First-principles data

Calculations on orthorhombic FeNi3Ag in #63 with EAM (force field) yield a lowest optical phonon at the zone centre (negative if imaginary) of 83.47 cm⁻¹.
With SevenNet-0 (machine-learned potential), we obtain for hexagonal Y3Pt2In3 in #189 a lowest optical phonon at the zone centre (negative if imaginary) of 61.88 cm⁻¹.
With PET-OMat-S (machine-learned potential), we obtain for SrNiP6 in C2/m a lowest optical phonon at the zone centre (negative if imaginary) of 59.39 cm⁻¹.
With HSE06+D3(BJ), we obtain for monoclinic tetrafluorobenzene in #14 a lowest optical phonon at the zone centre (negative if imaginary) of 25.73 cm⁻¹.
With MACE-MPA-0 (machine-learned potential), we obtain for monoclinic FeCo2Pt3 in #8 (remark: doubtful) a lowest optical phonon at the zone centre (negative if imaginary) of 38.77 cm⁻¹.
With MACE-MPA-0 (machine-learned potential), we obtain for monoclinic Pd2Cu3In2 in #12 a lowest optical phonon at the zone centre (negative if imaginary) of 59.53 cm⁻¹.
With SevenNet-l3i5 (machine-learned potential), we obtain for tetragonal ScTi2Mn3 in #123 a lowest optical phonon at the zone centre (negative if imaginary) of 72.56 cm⁻¹.
Calculations on rhombohedral Pb4GeS4Se in #160 with PET-OMat-S (machine-learned potential) yield a lowest optical phonon at the zone centre (negative if imaginary) of -46.94 cm⁻¹.
Calculations on tetragonal Ba2SrRuO6 in #87 with MACE-MPA-0 (machine-learned potential) yield a lowest optical phonon at the zone centre (negative if imaginary) of -40.09 cm⁻¹.
Calculations on In5AlAs4Sb2 in P3m1 with PET-OMAD-S (machine-learned potential) yield a lowest optical phonon at the zone centre (negative if imaginary) of 24.95 cm⁻¹.
Calculations on MoCoSi in F-43m with PET-OMat-S (machine-learned potential) yield a lowest optical phonon at the zone centre (negative if imaginary) of 257.1 cm⁻¹.
Calculations on La2GaTe in R-3m with PBEsol yield a lowest optical phonon at the zone centre (negative if imaginary) of 94.98 cm⁻¹.